orthorhombic NiFe4 in Fmmm by SevenNet-0 (machine-learned potential) => bulk modulus 70 GPa; vs experiment: Fe0.8Ni0.2 (alloy, ε (hcp), P63/mmc): bulk modulus 171.8 GPa (high-pressure phase, extrapolated to zero pressure, diamond-anvil XRD)
Mo2WS6, two-dimensional crystal by DFT (r2SCAN) => electron affinity 4.23 eV
6R-calcium disilicide, Sn_{Si} (site 1 of 2), 1 in 16 by DFT (r2SCAN) => cell parameter a 3.903 Å, c-axis lattice parameter 30.74 Å, ⟨d_NN⟩ (dopant site, 3-fold coordination) 2.565 Å, per-atom volume change ΔV/V_0 3.086 %
monoclinic ordered Si1.5Ge1.5N4 in Pm, Bi_{Si} (site 3 of 3), 1 in 6 by DFT-PBEsol => cell parameter a 7.954 Å, b-axis lattice constant 3.082 Å, c-axis lattice parameter 8.022 Å, ⟨d_NN⟩ (dopant site, 4-fold coordination) 2.133 Å
hexagonal ordered Mo0.5W0.5S2 in P-6m2, Mo_{S}[0] (next to 3 Mo), under -1% of biaxial strain in the (0001) plane, 24-atom cell by rev-vdW-DF2 => theoretical occupied-unoccupied gap 0.000 eV
In2GaP3 in P3m1, Si substituting for P (site 5 of 6), 4.17% Si by hybrid DFT (HSE06) (remark: doubtful) => total spin magnetic moment of the cell 0.000 μB, largest local magnetic moment (spin contribution) 0.000 μB
half-Heusler NiTiSi, (110) surface, 9.9 Å film by DFT-PBE => electron affinity 4.08 eV
orthorhombic Hf4PbSnBa2O12 in Pmm2 by revPBE (remark: doubtful) => directionally averaged hole effective mass (harmonic mean) 2.346 m0
L12 Pt3Ni, Zn_{Pt}, 16.7% Zn by DFT (LDA) (remark: doubtful) => total spin magnetic moment of the cell 1.73 μB
orthorhombic NbMnO4 in Cmmm by DFT-PBE (remark: not the ground state) => largest local magnetic moment (spin contribution) 3.606 μB
monoclinic BiSbSeTe2 in C2/m, two-dimensional crystal, 1 layer by DFT (LDA) => E_vac − E_VBM 5.34 eV
ω-zirconium in P6/mmm, (0001) surface, 8.3 Å film by DFT-PBE (remark: doubtful: it includes the strain energy of another functional's geometry) => surface energy γ 2.06 J/m^2; vs experiment: Zr (α (hcp), P63/mmc): mean surface energy 1.9 J/m²
HgTe (mercury(II) telluride), (110) slab, about 7 Å thick by HSE06@PBE => theoretical lowest direct bandgap 1.291 eV
InGaSSe in P63mc by DFT (r2SCAN) => CBM effective mass 0.16 m0
TaZrTe4 in P2/m by PET-OMat-S (machine-learned potential) (remark: doubtful: it includes the strain energy of another functional's geometry) => formation energy -0.58 eV per atom
ZrVSi in P4/nmm, (100) surface, 7.4 Å film by DFT-PBE => electronic DOS in a window of about ±0.2 eV centered on the Fermi energy 0.883 states/eV per atom
triclinic BeLiBO3 in P-1, (010) surface, 4.0 Å film by DFT-PBE => electron affinity 1.06 eV
half-Heusler NiHfSi, (110) surface, 8.1 Å film by DFT-PBEsol => electron affinity 3.94 eV
ZrTi2PtSi4 in Pm by optB88-vdW => electronic DOS in a window of about ±0.4 eV centered on the Fermi energy 0.585 states/eV per atom
tetragonal MoTiN in I41md, (110) surface, 7.4 Å film by optB88-vdW (remark: doubtful: it includes the strain energy of another functional's geometry) => surface energy γ 2.96 J/m^2
tetragonal NaK2SbS4 in I-42m by DFT (r2SCAN) => atomic volume 26.9 Å³/atom
cubic CdH2 in Fm-3m, (111) surface, 14.6 Å film by hybrid DFT (HSE06) => theoretical band gap E_g 0.00 eV
In2PAs in Pmm2 by DFT-PBE => cell parameter a 4.296 Å, b-axis lattice constant 4.297 Å, c-axis lattice parameter 18.21 Å
rhombohedral HfTiCN in R3m by DFT-PBE => electronic DOS in a window of about ±0.2 eV centered on the Fermi energy 0.293 states/eV per atom, average Fermi velocity 6.759 10⁵ m/s
monoclinic NbAs2 (niobium diarsenide) in C2/m, (100) surface, 4.1 Å film by DFT (LDA) (remark: doubtful: it includes the strain energy of another functional's geometry) => surface energy γ 1.38 J/m^2
LT-PtTiGe, (110) surface, 10.5 Å film by DFT-PBEsol => mean NN distance 2.511 Å, film thickness measured between the outermost atomic centers 8.382 Å, shortest nearest-neighbor distance 2.468 Å
trigonal TiSiC2 in P3m1, P_{C} (next to 1 Si and 3 Ti), under -1.5% of biaxial strain in the (0001) plane (on the ordered crystal's own axes), 1 in 16 by B3LYP => theoretical largest energy gap near the Fermi level 1.198 eV, theoretical occupied-unoccupied gap 0.000 eV
monoclinic CaV2O6 (calcium metavanadate) in C2/m, (110) surface, 13.7 Å film by DFT (LDA) => electron affinity 5.13 eV
cubic CaHF (calcium fluoride hydride) in F-43m, (110) surface, 11.6 Å film by DFT-PBE => surface energy γ 0.54 J/m^2
Y2ScInN4 in R3m, neutral Y vacancy (site 1 of 2), 32-atom cell, from the pure elements by DFT-PBEsol => defect formation energy 8.81 eV
monoclinic PdSeS in P21/c, As_{S}, 1 in 8 by DFT-PBE (remark: doubtful: it includes the strain energy of another functional's geometry) => substitution energy 0.00 eV
monoclinic ordered Cd0.8Zn0.2S0.6Se0.4 in Cm, P_{S} (site 1 of 3), 1 in 9 by MACE-MPA-0 (machine-learned potential) => substitution energy 1.33 eV